First-principles data

Q: What does DD-RSH-CAM give for the Cu_Ga defect in luzonite AlGa3As4 [P-43m] (an ordered alloy) (remark: may be too deep; this method missed its lab check on levels)?
A: The zero-phonon line for electron capture in charge state -1 is 0.76 eV, the Franck-Condon shift d_FC for capture of an electron by a center of charge -1 is 0.17 eV, the average phonon energy ⟨ħω⟩ for electron trapping at a defect of charge -1 is 24 meV, the lower-bound estimate of the Huang–Rhys parameter S for electron trapping in charge state -1 is 7.0, the classical barrier for electron capture by multiphonon emission at a center of charge -1 is 0.54 eV and the vertical emission energy for radiative electron capture by the -1 state is 0.60 eV.

Task: estimate the HSE06 result for the Ba_In defect in Al3InP4 [P-43m] (an ordered alloy) (remark: a charge may not be stable; not checked against measurements).
Answer: zero-phonon line for electron capture in charge state 0 1.42 eV, Franck-Condon shift d_FC for capture of an electron by a center of charge 0 0.22 eV, average phonon energy ⟨ħω⟩ for electron trapping at a defect of charge 0 34 meV, classical barrier for electron capture by multiphonon emission at a center of charge 0 1.64 eV, vertical emission energy for radiative electron capture by the 0 state 1.20 eV and emission FWHM at 300 K for electron capture in charge state 0 0.27 eV

Task: estimate the r2SCAN+rVV10 with HSE06 band edges result for the Sb_Se defect in ZnMgSe2 [P-4m2] (an ordered alloy) (remark: this method missed its lab check on levels).
Answer: zero-phonon line energy E_ZPL for capture of a hole by the defect with charge -1 1.61 eV, lattice relaxation energy for hole capture by the -1 charge state 0.42 eV, mean phonon energy ħω for hole capture at q = -1 28 meV, HR factor S, lower limit (h⁺ capture, charge state -1) 14.8, classical barrier for nonradiative hole capture in charge state -1 0.83 eV and emission FWHM at 300 K for hole capture in charge state -1 0.36 eV